PBEsol+U+D3 predicts that RbCuO2(100) surface (C2/c, no. 15) (film 9.6 angstroms in thickness) (remark: doubtful: it includes the strain energy of another functional's geometry) has an E_surf of 0.71 J/m^2.
GGA-PBEsol predicts that the (010) surface of Ga2Si2O7 (P21/c) (9.4 Å film) has an E_surf of 1.12 J/m^2.
HSE12 predicts that BeZnTe2(010) surface (Pna21, no. 33) (film 8.2 angstroms in thickness) (remark: doubtful: it includes the strain energy of another functional's geometry) has an E_surf of 0.30 J/m^2.
DFT-LDA predicts that the (010) surface of Ag3SeF2 (Immm) (10.3 Å film) has an E_surf of 0.44 J/m^2.
vdW-DF predicts that Sc3Ru2Ir(10-10) surface (P-3m1, no. 164) (film 3.9 angstroms in thickness) (remark: doubtful: it includes the strain energy of another functional's geometry) has an E_surf of 2.04 J/m^2.
HSE gives Ti3W2Zn(110) surface (P4/mmm, no. 123) (film 6.7 angstroms in thickness) (remark: doubtful: it includes the strain energy of another functional's geometry) an E_surf of 2.48 J/m^2.
PET-OMat-S (machine-learned potential) gives potassium hexabromoosmate(001) surface (C2/m, no. 12) (film 5.9 angstroms in thickness) an E_surf of 0.04 J/m^2.
r2SCAN+SOC predicts that Ba5ZnIn2(010) surface (Pbam, no. 55) (film 21.2 angstroms in thickness) (remark: doubtful: it includes the strain energy of another functional's geometry) has an E_surf of 0.32 J/m^2.